Compound & Space group & Theory & Remark & Formation energy [eV per atom] \\
\hline
trigonal Li2RuBr6 & No. 162 & r²SCAN+D3(BJ) & - & -1.16 \\
cubic Sc4Hf3ZrIr4Co4 & No. 215 & r2SCAN & doubtful: it includes the strain energy of another functional's geometry & -0.71 \\
Sc2IrNiPt2 & C2/m & PBEsol & - & -0.85 \\
Mg6S4TeSe & P1 & PET-MAD-S 1.6 (machine-learned potential) & - & -1.52 \\
monoclinic Au4Mg2SiGeS6Se2 & No. 8 & r2SCAN & - & -0.52 \\
Rh4Al & I4/m & r2SCAN & - & -0.41 \\
tetragonal RbCl2F & No. 123 & vdW-DF3-opt1 & doubtful: it includes the strain energy of another functional's geometry & -1.55 \\
monoclinic RbLiH2Br2Cl2 & No. 5 & r2SCAN & - & -1.27 \\
Y6Sn3N2 & I4/mmm & HSE06 & doubtful: it includes the strain energy of another functional's geometry & -1.22 \\
HfTaGe & P4/nmm & r²SCAN+SOC & - & -0.62 \\
hexagonal BaPdGa & No. 194 & LDA & - & -0.59 \\
monoclinic Mg2Zn4Se4TeS & No. 8 & vdW-DF2 & doubtful: it includes the strain energy of another functional's geometry & -0.98 \\